Calculated properties

Calculations on Sc substituting for Fe in FeCo2Ga (Fm-3m) (1 in 8) with MACE-MPA-0 (machine-learned potential) yield an energy of substitution of -0.39 eV.

With PBEsol, we obtain for a (101) slab of α-cristobalite germanium dioxide (8.2 Å film) an EA of 5.25 eV.

Calculations on a (100) slab of Cs-K-Au compound CsK2Au2 (Cmc21, #36) (7.7 Å film) with PET-MAD-S 1.6 (machine-learned potential) yield a surface formation energy of 0.19 J m-2.

Calculations on a (010) slab of HgZn3STe3 (Amm2, #38) (12.7 Å film) with PBEsol yield an EA of 4.87 eV.

With r2SCAN, we obtain for the Hf-Cu-Ga compound Hf6CuGa2 (P-62m, #189) a near-Fermi-level density of states (DOS, window half-width ≈ 0.4 eV) of 0.823 states/eV per atom.

Calculations on the (010) surface of Sn2Ge3S2Se3 (Cm) (7.9 Å film) with TM yield an ionization energy of 4.71 eV.

Calculations on Mg incorporated on the Ni sublattice in β-nickel monoaluminide (1 in 16) with optB86b-vdW (remark: doubtful: it includes the strain energy of another functional's geometry) yield an energy of substitution of 2.07 eV.

With PBEsol, we obtain for the Nb-Mo-Fe compound Nb5Mo4Fe (P4/mmm, #123) a total magnetic moment per atom of 0.05 μB per atom.